Calculated properties

Crystal, Symmetry, Case, Functional, Remark, Result
SiC, P63mc, "interstitial O at the C core of the basal 90° Shockley partial, 4H polytype, Burgers vector 1/3⟨1-100⟩, line along ⟨11-20⟩, glide plane (0001), core structure: glide set, with the double-period reconstruction, one defect per 12.3 Å of line", HSE06 on r²SCAN geometries, "the same calculation in r2SCAN missed its lab check in Si; the core shifts or is rebuilt, so it depends on the defects' spacing", "E_b to the dislocation (E_b > 0 attractive), E_F at midgap, q_core = +1, q_bulk = 0 4.47 eV; binding energy to the dislocation in charge state -2 (positive = attractive) 2.89 eV"
elemental silicon, Fd-3m, "Rh dopant replacing Si at the Frank partial bounding an intrinsic stacking fault, Burgers vector 1/3⟨111⟩, line along ⟨110⟩, fault plane (111), core structure: 5/7 ring, with every atom fourfold, one defect per 15.4 Å of line", dielectric-dependent r²SCAN hybrid on r²SCAN geometries, the same calculation in r2SCAN missed its lab check, "E_b to the dislocation (E_b > 0 attractive), E_F at midgap, q_core = 0, q_bulk = +1 1.51 eV"